Hf₂VAuN (P4/mmm); r2SCAN; resistivity times mean free path along worst axis: 23.7 ×10⁻¹⁶ Ω m²
ErOsB₂ (Pnma); r2SCAN; resistivity times mean free path along worst axis: 36.5 ×10⁻¹⁶ Ω m²
CoNi₂ (C2/m); r2SCAN; resistivity times mean free path along worst axis: 8.43 ×10⁻¹⁶ Ω m²; spin polarisation of current: 59 %
DyCd₂ (P6/mmm); r2SCAN; resistivity times mean free path along worst axis: 15.1 ×10⁻¹⁶ Ω m²
SrIr₂CuGa₄ (R3̄m); r2SCAN; resistivity times mean free path along worst axis: 41.9 ×10⁻¹⁶ Ω m²
NbNiAuAl (P4mm); r2SCAN; resistivity times mean free path along worst axis: 13.4 ×10⁻¹⁶ Ω m²
La₈RuRhPt₂ (P2/m); r2SCAN; resistivity times mean free path along worst axis: 37.4 ×10⁻¹⁶ Ω m²
La₄Ga₂Sn₅ (P2/m); r2SCAN; resistivity times mean free path along worst axis: 42.5 ×10⁻¹⁶ Ω m²